Computed values

## Cd₃Zn₃SSe₅ [P3m1]
GGA-PBEsol results
hole mass (harmonic mean over directions): 0.243 m_e

## Fe₃WSb₄ [P2/m]
GGA-PBEsol results
volume: 17.8 Å³/atom

## Ru₃NiCuAl₃ [Amm2], biaxially strained by +0.5% in the (001) plane
GGA-PBE results
lattice constant a: 3.030 Å
lattice constant b: 8.403 Å
lattice constant c: 8.279 Å
density: 7.977 g/cm³
mean distance to the nearest neighbour: 2.554 Å
shortest distance from Ru to its first shell of neighbours: 2.565 Å

## Li₂O [Pn-3m]
WC results
lowest optical phonon at the zone centre (negative if imaginary): -106.5 cm⁻¹

## RhCo [P3m1], biaxially strained by +2.4% in the (0001) plane, cell otherwise fixed
GGA-PBE results
density of states within about 0.2 eV of the Fermi level: 1.396 states/eV per atom
mean Fermi velocity: 2.760 10⁵ m/s
spin polarisation near the Fermi level: -10.97 %
largest spin moment on one atom: 1.764 μB

## ordered TiGe₀.₂₅Si₁.₇₅ [C2]
GGA-PBEsol results
volume: 14.0 Å³/atom

## ordered CsCuCl₁.₅Br₁.₅ [Cm], +0.8% [010] uniaxial strain
GGA-PBEsol results
largest spin moment on one atom: 0.459 μB

## TlI, sheet, +2% biaxial strain in its plane
HSE06@PBE results
ionization energy: 5.95 eV

## HfSn3S7Se [P3m1]
SevenNet-0+D3(BJ) (machine-learned potential) results
lowest optical phonon at the zone centre (negative if imaginary): 16.53 cm⁻¹

## MnTe [P6₃/mmc], at 3 GPa
LDA results
remark: doubtful
enthalpy relative to the zinc blende structure: -483.1 meV/atom

## Mg₂TiGeO₆ [R3], +1.6% [0001] uniaxial strain, lateral dimensions fixed
SCAN results
hole mass (harmonic mean over directions): 1.499 m_e

## ordered Cd₀.₅Mg₀.₅Ga₂O₄ [F-43m]
MACE-MPA-0 (machine-learned potential) results
shear modulus (Hill average): 62.15 GPa
Young's modulus (Hill average): 164.4 GPa
elastic constant C11: 200.6 GPa
elastic constant C12: 131.8 GPa
elastic constant C44: 92.37 GPa
Poisson's ratio (Hill average): 0.323